According to r2SCAN meta-GGA, a Ga atom (bonded to 4 O; 2.52 Å from the defect) at an O vacancy holding two H (charge +2; as one H on metal and a hydroxyl; the missing O was bonded to 2 Ga and 1 Zn; nearest metals Ga at 1.9 Å, Ga at 1.9 Å, Ga at 3.5 Å, Zn at 3.8 Å and Ga at 3.8 Å) in non-crystalline Ga-Zn oxide of metal composition Ga:Zn = 1:1 (remark: such values missed their lab check; a learned potential made the glass; includes a lasting rearrangement of the glass; the sign means little, as η is near 1) has a ⁷¹Ga quadrupole coupling constant (C_Q) of -24.9 MHz and a quadrupolar asymmetry parameter η_Q of 0.99.